## Cr3 N1 Ta3 (space group Fd-3m), compare: mixture
DFT-PBEsol results
GGA-PBEsol atomic volume: 13.00 A^3/atom
E_form at the PBEsol level: -0.514 eV per atom
highest PBEsol on-site magnetic moment: 0.00 Bohr magnetons